When Ag₄Au₄Ca (I4/mmm) is calculated with r²SCAN, the formation enthalpy is -0.23 eV atom⁻¹.